r2SCAN with a full core hole predicts that an O atom (neighbours Ga at 1.82 Å (which has 4 O), Ga at 1.83 Å (4 O), Zn at 2.00 Å (4 O)) in InGaZnO4 (amorphous, quench rate = 3 K/ps) (defect-free quenched configuration #7, spectral broadening 1 eV, measured ZnO peak used as the energy calibration standard) (remark: such values missed their lab check; a learned potential made the glass) has an onset of the O K-edge absorption (where the cross-section reaches 0.25 Mb) of 532.55 eV, a centroid of the O K-edge absorption (over 528 to 548 eV) of 538.92 eV, a peak energy of the O K-edge absorption (1st of 2 peaks) of 535.6 eV and a peak energy of the O K-edge absorption (2nd of 2 peaks) of 537.9 eV.
LAK with a full core hole on r2SCAN geometries gives an O atom (neighbours In at 2.07 Å (which has 5 O), In at 2.09 Å (5 O), In at 2.12 Å (5 O)) in amorphous InZnO_x (In/Zn = 5/1) (defect-free quenched configuration #7, spectral broadening 1 eV, measured ZnO peak used as the energy calibration standard) (remark: such values missed their lab check; a learned potential made the glass) an onset of the O K-edge absorption (where the cross-section reaches 0.25 Mb) of 531.27 eV, a centroid of the O K-edge absorption (over 528 to 548 eV) of 537.95 eV, a peak energy of the O K-edge absorption (1st of 3 peaks) of 532.8 eV, a peak energy of the O K-edge absorption (2nd of 3 peaks) of 535.0 eV and a peak energy of the O K-edge absorption (3rd of 3 peaks) of 537.3 eV.
r2SCAN with half a core hole gives an O atom (neighbours Ga at 1.85 Å (which has 4 O), Ga at 1.92 Å (5 O), Ga at 1.95 Å (5 O)) in Ga2O3 in the amorphous state (defect-free quenched configuration #8, spectral broadening 1 eV, measured ZnO peak used as the energy calibration standard) (remark: such values missed their lab check; a learned potential made the glass) an onset of the O K-edge absorption (where the cross-section reaches 0.25 Mb) of 532.81 eV, a centroid of the O K-edge absorption (over 528 to 548 eV) of 539.39 eV, a peak energy of the O K-edge absorption (1st of 3 peaks) of 536.1 eV, a peak energy of the O K-edge absorption (2nd of 3 peaks) of 539.9 eV and a peak energy of the O K-edge absorption (3rd of 3 peaks) of 542.2 eV.
LAK with a full core hole on r2SCAN geometries predicts that the O atom (of those within 4 Å) whose 1s level changes most at an O vacancy (charge 0) in amorphous In-Zn oxide (In:Zn = 1:5) (remark: such values missed their lab check; a learned potential made the glass; some sites may ionize in a larger cell; some sites include a lasting rearrangement of the glass) has an onset of the O K-edge absorption (where the cross-section reaches 0.25 Mb, with 1 eV broadening, calibrated to ZnO's measured peak, mean over 24 sites) of 531.49 eV, an onset of the O K-edge absorption (where the cross-section reaches 0.25 Mb, with 1 eV broadening, calibrated to ZnO's measured peak, lowest of 24 sites) of 530.36 eV, an onset of the O K-edge absorption (where the cross-section reaches 0.25 Mb, with 1 eV broadening, calibrated to ZnO's measured peak, highest of 24 sites) of 532.08 eV, a scatter (1σ) of the onset of the O K-edge absorption (over 24 sites) of 0.45 eV, an onset of the O K-edge absorption (where the cross-section reaches 0.25 Mb, with 1 eV broadening, calibrated to ZnO's measured peak, mean over the 9 sites where it's bonded to 1 In and 3 Zn) of 531.46 eV and an onset of the O K-edge absorption (where the cross-section reaches 0.25 Mb, with 1 eV broadening, calibrated to ZnO's measured peak, mean over the 8 sites where it's bonded to 4 Zn) of 531.68 eV.
r2SCAN with a full core hole gives an O atom (of a hydroxyl; neighbours Ga at 1.91 Å (which has 5 O), Zn at 1.94 Å (4 O); H at 0.975 Å; 0.97 Å from the defect) at interstitial H (charge +1; as a hydroxyl; nearest metals Zn at 2.3 Å, Ga at 2.4 Å, Ga at 2.9 Å, Zn at 3.0 Å and Ga at 3.1 Å) in amorphous GaZnO_x (Ga/Zn = 2/1) (1 eV smearing, energy calibration from the experimental ZnO peak position) (remark: such values missed their lab check; a learned potential made the glass; includes a lasting rearrangement of the glass) an onset of the O K-edge absorption (where the cross-section reaches 0.25 Mb) of 533.89 eV, a centroid of the O K-edge absorption (over 528 to 548 eV) of 539.69 eV, a peak energy of the O K-edge absorption (1st of 2 peaks) of 537.0 eV and a peak energy of the O K-edge absorption (2nd of 2 peaks) of 542.3 eV.
r2SCAN with a full core hole predicts that an O atom (of a hydroxyl; neighbours In at 2.14 Å (which has 6 O), In at 2.31 Å (6 O), In at 2.46 Å (6 O); H at 0.977 Å; 0.98 Å from the defect) at interstitial H (charge +1; as a hydroxyl; nearest metals In at 2.6 Å, In at 2.7 Å, In at 2.8 Å, Ga at 2.8 Å and In at 2.9 Å) in a-InGaZnO (In:Ga:Zn = 3:1:2) (1 eV smearing, energy calibration from the experimental ZnO peak position) (remark: such values missed their lab check; a learned potential made the glass) has an onset of the O K-edge absorption (where the cross-section reaches 0.25 Mb) of 533.28 eV, a centroid of the O K-edge absorption (over 528 to 548 eV) of 539.01 eV, a peak energy of the O K-edge absorption (1st of 2 peaks) of 536.0 eV and a peak energy of the O K-edge absorption (2nd of 2 peaks) of 539.3 eV.
LAK with a full core hole on r2SCAN geometries gives the mean spectrum of 8 random O atoms in amorphous GaZnO_x (Ga/Zn = 5/1) (defect-free quenched configuration #7, spectral broadening 1 eV, measured ZnO peak used as the energy calibration standard) (remark: such values missed their lab check; a learned potential made the glass) an onset of the O K-edge absorption (where the cross-section reaches 0.25 Mb) of 532.59 eV, a centroid of the O K-edge absorption (over 528 to 548 eV) of 538.98 eV, a peak energy of the O K-edge absorption (1st of 2 peaks) of 535.0 eV and a peak energy of the O K-edge absorption (2nd of 2 peaks) of 538.0 eV.
r2SCAN with half a core hole gives an O atom (of a hydroxyl; neighbours Zn at 2.06 Å (which has 4 O), Zn at 2.07 Å (4 O), In at 2.18 Å (6 O); H at 0.979 Å; 0.98 Å from the defect) at interstitial H (charge +1; as a hydroxyl; nearest metals Zn at 2.3 Å, Zn at 2.5 Å, Zn at 2.5 Å, Zn at 2.5 Å and In at 2.6 Å) in amorphous InZnO_x (In/Zn = 1/3) (1 eV smearing, energy calibration from the experimental ZnO peak position) (remark: such values missed their lab check; a learned potential made the glass) an onset of the O K-edge absorption (where the cross-section reaches 0.25 Mb) of 533.70 eV, a centroid of the O K-edge absorption (over 528 to 548 eV) of 539.94 eV and a peak energy of the O K-edge absorption (the only peak) of 539.3 eV.
LAK with a full core hole on r2SCAN geometries predicts that an O atom (neighbours In at 2.05 Å (which has 4 O), Ga at 2.16 Å (5 O), In at 2.19 Å (5 O), In at 2.53 Å (6 O)) in amorphous In-Ga oxide (In:Ga = 2:1) (defect-free, quenched sample 6, 1 eV broadening, energy scale calibrated to ZnO's measured peak) (remark: such values missed their lab check; a learned potential made the glass) has an onset of the O K-edge absorption (where the cross-section reaches 0.25 Mb) of 530.93 eV, a centroid of the O K-edge absorption (over 528 to 548 eV) of 538.12 eV, a peak energy of the O K-edge absorption (1st of 3 peaks) of 533.2 eV, a peak energy of the O K-edge absorption (2nd of 3 peaks) of 536.8 eV and a peak energy of the O K-edge absorption (3rd of 3 peaks) of 540.8 eV.
LAK with a full core hole on r2SCAN geometries predicts that an O atom (of a hydroxyl; neighbours Ga at 1.91 Å (which has 4 O), Ga at 1.98 Å (5 O), In at 2.50 Å (6 O); H at 0.983 Å; 0.98 Å from the defect) at interstitial H (charge +1; as a hydroxyl; nearest metals Ga at 2.4 Å, Ga at 2.5 Å, Ga at 2.8 Å, Ga at 2.8 Å and In at 3.2 Å) in amorphous In-Ga-Zn oxide (In:Ga:Zn = 2:3:1) (1 eV broadening, energy scale calibrated to ZnO's measured peak) (remark: such values missed their lab check; a learned potential made the glass) has an onset of the O K-edge absorption (where the cross-section reaches 0.25 Mb) of 534.64 eV, a centroid of the O K-edge absorption (over 528 to 548 eV) of 539.86 eV, a peak energy of the O K-edge absorption (1st of 2 peaks) of 536.6 eV and a peak energy of the O K-edge absorption (2nd of 2 peaks) of 540.3 eV.
LAK with a full core hole on r2SCAN geometries gives an O atom (neighbours Ga at 1.82 Å (which has 4 O), Ga at 1.90 Å (4 O), In at 2.14 Å (5 O)) in amorphous InGaO_x (In/Ga = 1/5) (defect-free quenched configuration #8, spectral broadening 1 eV, measured ZnO peak used as the energy calibration standard) (remark: such values missed their lab check; a learned potential made the glass) an onset of the O K-edge absorption (where the cross-section reaches 0.25 Mb) of 532.33 eV, a centroid of the O K-edge absorption (over 528 to 548 eV) of 538.75 eV, a peak energy of the O K-edge absorption (1st of 4 peaks) of 534.4 eV, a peak energy of the O K-edge absorption (2nd of 4 peaks) of 538.0 eV, a peak energy of the O K-edge absorption (3rd of 4 peaks) of 541.4 eV and a peak energy of the O K-edge absorption (4th of 4 peaks) of 547.1 eV.
LAK with a full core hole on r2SCAN geometries gives an O atom (neighbours Zn at 1.93 Å (which has 4 O), In at 2.07 Å (6 O), In at 2.08 Å (6 O), In at 2.29 Å (6 O)) in amorphous InZnO_x (In/Zn = 1/1) (defect-free quenched configuration #7, spectral broadening 1 eV, measured ZnO peak used as the energy calibration standard) (remark: such values missed their lab check; a learned potential made the glass) an onset of the O K-edge absorption (where the cross-section reaches 0.25 Mb) of 532.02 eV, a centroid of the O K-edge absorption (over 528 to 548 eV) of 538.71 eV, a peak energy of the O K-edge absorption (1st of 4 peaks) of 533.3 eV, a peak energy of the O K-edge absorption (2nd of 4 peaks) of 537.2 eV, a peak energy of the O K-edge absorption (3rd of 4 peaks) of 539.9 eV and a peak energy of the O K-edge absorption (4th of 4 peaks) of 542.3 eV.
r2SCAN with half a core hole predicts that an O atom (neighbours Ga at 1.84 Å (which has 5 O), Ga at 1.93 Å (6 O), Zn at 2.05 Å (4 O), Zn at 2.11 Å (4 O)) in amorphous GaZnO_x (Ga/Zn = 1/2) (defect-free quenched configuration #5, spectral broadening 1 eV, measured ZnO peak used as the energy calibration standard) (remark: such values missed their lab check; a learned potential made the glass) has an onset of the O K-edge absorption (where the cross-section reaches 0.25 Mb) of 532.50 eV, a centroid of the O K-edge absorption (over 528 to 548 eV) of 539.67 eV, a peak energy of the O K-edge absorption (1st of 4 peaks) of 534.9 eV, a peak energy of the O K-edge absorption (2nd of 4 peaks) of 539.6 eV, a peak energy of the O K-edge absorption (3rd of 4 peaks) of 542.2 eV and a peak energy of the O K-edge absorption (4th of 4 peaks) of 545.9 eV.
r2SCAN with a full core hole predicts that an O atom (neighbours Zn at 1.99 Å (which has 4 O), Zn at 2.04 Å (4 O), In at 2.11 Å (4 O), In at 2.23 Å (6 O)) in amorphous In-Ga-Zn oxide (In:Ga:Zn = 2:1:1) (defect-free, quenched sample 8, 1 eV broadening, energy scale calibrated to ZnO's measured peak) (remark: such values missed their lab check; a learned potential made the glass) has an onset of the O K-edge absorption (where the cross-section reaches 0.25 Mb) of 532.22 eV, a centroid of the O K-edge absorption (over 528 to 548 eV) of 538.07 eV and a peak energy of the O K-edge absorption (the only peak) of 535.3 eV.
LAK with a full core hole on r2SCAN geometries predicts that an O atom (neighbours Zn at 1.94 Å (which has 4 O), In at 2.15 Å (6 O), In at 2.19 Å (6 O), In at 2.42 Å (6 O)) in amorphous In-Zn oxide (In:Zn = 2:1) (defect-free, quenched sample 1, 1 eV broadening, energy scale calibrated to ZnO's measured peak) (remark: such values missed their lab check; a learned potential made the glass) has an onset of the O K-edge absorption (where the cross-section reaches 0.25 Mb) of 531.71 eV, a centroid of the O K-edge absorption (over 528 to 548 eV) of 537.99 eV, a peak energy of the O K-edge absorption (1st of 3 peaks) of 533.5 eV, a peak energy of the O K-edge absorption (2nd of 3 peaks) of 537.2 eV and a peak energy of the O K-edge absorption (3rd of 3 peaks) of 546.4 eV.
r2SCAN with half a core hole predicts that an O atom (neighbours Ga at 1.92 Å (which has 5 O), Zn at 1.97 Å (5 O), Zn at 1.98 Å (4 O), Zn at 2.08 Å (4 O)) in amorphous In-Ga-Zn oxide (In:Ga:Zn = 1:3:6) (defect-free, quenched sample 5, 1 eV broadening, energy scale calibrated to ZnO's measured peak) (remark: such values missed their lab check; a learned potential made the glass) has an onset of the O K-edge absorption (where the cross-section reaches 0.25 Mb) of 532.30 eV, a centroid of the O K-edge absorption (over 528 to 548 eV) of 539.10 eV, a peak energy of the O K-edge absorption (1st of 3 peaks) of 534.5 eV, a peak energy of the O K-edge absorption (2nd of 3 peaks) of 538.4 eV and a peak energy of the O K-edge absorption (3rd of 3 peaks) of 541.0 eV.